DFT results

When an Er-on-Pt substitution in L12 Cu$_{3}$Pt (1-in-8 replacement) is calculated with BEEF-vdW, the density of states within about 0.4 eV of the Fermi energy is 0.467 states/eV per atom, the spin polarisation near the Fermi level is -24.42 %, the net magnetic moment of the simulation cell (spin only) is 2.765 Bohr magnetons and the maximum site-projected spin moment is 2.582 Bohr magnetons.
We ran HSE06 on Mn$_{3}$V$_{2}$Ta in P4/mmm and found that its density of states within about 0.4 eV of the Fermi energy is 0.195 states/eV per atom.
When a neutral Bi monovacancy in BiPt$_{2}$Sb in P$\bar{6}$m2 (calculated in a cell of 32 atoms) is calculated with HSE06, the density of states within about 0.4 eV of the Fermi energy is 0.435 states/eV per atom.
When ordered W$_{1.5}$Mo$_{0.5}$TaAl in Pm is calculated with GGA-PBEsol (remark: doubtful: the average over energy may be far from the value at the Fermi level itself, and can even change the other way), the density of states within about 0.4 eV of the Fermi energy is 0.638 states/eV per atom.